Task: estimate the DFT (LDA) result for SrMoFeP<sub>2</sub> (#119) (remark: doubtful: it relaxed to a cell whose proportions differ from the given one's by over 8%).
Answer: volume 17.2 Å³ per atom

Q: What does DFT-PBEsol give for FeZn<sub>3</sub>O<sub>4</sub> (#38) (up-up-down spin configuration)?
A: The net magnetic moment is 0.17 μB per atom.

Task: estimate the r2SCAN+D3(BJ) result for NbW2S3Se3 (P3m1).
Answer: volume 19.6 Å³ per atom

Task: estimate the DFT (r2SCAN) result for Ge<sub>3</sub>SnS<sub>2</sub>Se<sub>2</sub> (#25).
Answer: volume 23.3 Å³ per atom

Task: estimate the HISS result for C18H10I2N2 (P21/c).
Answer: calculated band gap 3.12 eV

Task: estimate the r2SCAN+D3(BJ) result for C<sub>3</sub>H<sub>5</sub>N<sub>3</sub>O<sub>8</sub> (#36) (remark: doubtful).
Answer: hole mass (harmonic mean over directions) 6.247 m_e

Q: What does DFT (r2SCAN) give for Mn2NiZnC (P4/mmm) (spins up-up-down)?
A: The calculated band gap is 0.00 eV.

Task: estimate the DFT (LDA) result for digallium tetrabromide (#164).
Answer: density of states within about 0.2 eV of the Fermi level 0.759 states/eV per atom, mean Fermi velocity 3.138 10⁵ m/s, shear modulus (Hill average) 9.55 GPa, Young's modulus (Hill average) 25.73 GPa and Poisson's ratio (Hill average) 0.347

Task: estimate the DFT (r2SCAN) result for Cd<sub>3</sub>Zn<sub>3</sub>Se<sub>5</sub>Te (#156).
Answer: calculated smallest direct gap 0.922 eV

Q: What does hybrid DFT (HSE06) give for tungsten dinitride (#166)?
A: The formation energy is 0.49 eV per atom.

Task: estimate the DFT (r2SCAN) result for Cd<sub>5</sub>Cu (#47).
Answer: formation energy 0.05 eV per atom

Q: What does DFT-PBEsol give for Cd<sub>4</sub>LaZn (#51)?
A: The density of states within about 0.4 eV of the Fermi level is 0.399 states/eV per atom.